PBE run on Mg5O6Zn(100) surface (C2/m), slab thickness = 19.2 Å finished: calculated smallest direct gap = 3.289 eV
MACE-MPA-0+D3(BJ) (machine-learned potential) run on GeO8SnZr2 (I-42m) (remark: doubtful: the cell and its end members may not have kept one structure) finished: energy of mixing from Zr3GeO8 and Sn3GeO8 in the I-42m structure = 17.58 meV/atom
PBE run on hexagonal tungsten carbide (P-6m2), point defect Cl(C), site fraction 1/18 (remark: doubtful: it includes the strain energy of another functional's geometry) finished: substitution energy = 3.88 eV
r2SCAN run on HfO2 (Pbca), (001) surface, 5.0 Å film finished: electron affinity = 3.90 eV; vs experimental value: HfO2 (phase not stated): electron affinity = 2.7 eV
PET-OMAD-S (machine-learned potential) run on AlAsGaN(11-20) surface (R3m), slab thickness = 7.0 Å finished: surface energy = 0.24 J/m2
LDA run on GaTe4V (P2/m) finished: density of states within about 0.4 eV of the Fermi level = 0.700 states/eV per atom, largest spin moment on one atom = 0.000 μB
PBE run on CdHg4Te5(100) surface (I-4m2), slab thickness = 9.4 Å finished: ionization energy = 5.03 eV
LDA run on BiSc3SeTe5 (Cm), sheet, 1 layer finished: calculated smallest direct gap = 0.618 eV
rSCAN run on AgPt (P4/mmm) finished: resistivity times mean free path, ρλ (along c) = 17.99 10⁻¹⁶ Ω m²
r2SCAN+rVV10 run on La2FeAlO6 (R-3), neutral Al vacancy, 40-atom cell (remark: not the ground state; doubtful) finished: calculated widest gap near the Fermi level = 0.712 eV
PBE run on AgSn2(110) surface (I4/mmm), slab thickness = 11.4 Å (remark: doubtful) finished: density of states within about 0.2 eV of the Fermi level = 0.629 states/eV per atom
HSE06@PBE run on lead selenide (PbSe), (110)-oriented film, thickness t ≈ 9 Å finished: electron affinity = 3.50 eV